Calculated properties

- LaRhGe$_{2}$ (Cmcm, No. 63): r²SCAN net moment 0.00 μB per atom
- Cu2Al2Se3S (C2): r²SCAN lattice thermal conductivity along a at 300 K by the Boltzmann equation in r2SCAN 5.54 W/(m K), lattice thermal conductivity along b at 300 K by the Boltzmann equation in r2SCAN 5.54 W/(m K), lattice thermal conductivity along c at 300 K by the Boltzmann equation in r2SCAN 5.17 W/(m K), free path beyond which half of the heat is carried at 300 K by the Boltzmann equation in r2SCAN 134.0 nm, mean lattice thermal conductivity with one isotope of each element at 300 K by the Boltzmann equation in r2SCAN 5.58 W/(m K), share of the heat-carrying phonons' scattering that is by four-phonon collisions at 300 K by the Boltzmann equation in r2SCAN 13.9 %
- WSi (P2$_{1}$3, No. 198), spin-orbit: if heavy: Eliashberg theory (on r2SCAN's linear response, with PBEsol's spin-orbit correction) superconducting temperature by isotropic Eliashberg theory 9.2 K, superconducting temperature by anisotropic Eliashberg theory in r2SCAN, with any correction for spin-orbit coupling 9.1 K, electron-phonon coupling λ 1.01, logarithmic mean energy of the phonons that couple in r2SCAN, with any correction for spin-orbit coupling 13.6 meV, Sommerfeld coefficient γ in r2SCAN, with any correction for spin-orbit coupling 5.01 mJ/(mol K²), London penetration depth without defects in r2SCAN, with any correction for spin-orbit coupling 75 nm
- Ba$_{5}$SbI$_{4}$ (I4/m, No. 87): r2SCAN+rVV10 bulk modulus 29 GPa
- Ruddlesden–Popper SrNd$_{2}$Al$_{2}$O$_{7}$: r2SCAN+rVV10 volume 11.6 Å³ per atom
- InGa3O6 (Cm): r2SCAN with the gap of HSE06, with independent particles film's extinction coefficient k at 193 nm 0.36, film's refractive index n at 193 nm 2.09
- Mg$_{16}$Al$_{12}$Sn (I$\bar{4}$3m, No. 217): the Boltzmann equation for a metal (on r2SCAN's electron-phonon coupling, with PBEsol's spin-orbit correction) mean free path of electrons at 300 K in r2SCAN, with any correction for spin-orbit coupling 7.1 nm, phonon-limited resistivity at 300 K 30.51 μΩ cm, resistivity at 300 K of a square wire 8 nm wide in r2SCAN, with any correction for spin-orbit coupling 54.4 μΩ cm, Drude lifetime of the electrons at 300 K in r2SCAN, with any correction for spin-orbit coupling 8.7 fs, ratio of the highest to the lowest resistivity by direction in r2SCAN, with any correction for spin-orbit coupling 1.00, phonon-limited resistivity at 300 K along the best direction in r2SCAN, with any correction for spin-orbit coupling 30.51 μΩ cm
- CaGeO$_{3}$ perovskite (Pnma, No. 62): r²SCAN energy of formation -2.47 eV per atom [experiment: CaGeO3 (triclinic, P-1): formation enthalpy -1285.3 kJ/mol, or -2.6642 eV/atom (298 K)]
- Y$_{2}$GeO$_{5}$ (C2/c, No. 15), temperature: 300: Boltzmann equation in r2SCAN mean lattice thermal conductivity in r2SCAN at 300 K 3.04 W/(m K), lattice thermal conductivity in its worst direction at 300 K by the Boltzmann equation in r2SCAN 2.86 W/(m K), ratio of the best direction's lattice thermal conductivity to the worst's at 300 K by the Boltzmann equation in r2SCAN 1.09, mean width of the phonons, as a share of their frequency, at 300 K by the Boltzmann equation in r2SCAN 2.22 %, share of the lattice thermal conductivity that is tunnelling between modes at 300 K by the Boltzmann equation in r2SCAN 18.00 %
- ErFe2B2 (I4/mmm): r²SCAN shear modulus 101 GPa, Young's modulus 253 GPa
- Ag3CdI3 (C2/m): r2SCAN+rVV10 shear modulus 3 GPa, Young's modulus 9 GPa
- A15-type V$_{3}$Ge, element: Ge, hole: whole: r2SCAN, with a whole hole cross-section at the first peak of the Ge K edge with a whole hole 0.0288 Mb
- CaV$_{3}$O$_{8}$ (P2$_{1}$/m, No. 11): r2SCAN+U energy above competing phases 18 meV/atom
- hexagonal Mn$_{3}$Ga: r²SCAN volume 14.5 Å³ per atom
- Hf$_{3}$C$_{2}$N (Immm, No. 71): r²SCAN volume 12.2 Å³ per atom
- MgSnO3 (R3c): r2SCANh calculated band gap 4.14 eV [experiment: MgSnO3 (phase not stated): optical gap 3.38 eV (film, direct allowed, spray-deposited from 1:1 Mg:Sn solution, annealed at 500 C, Tauc plot)]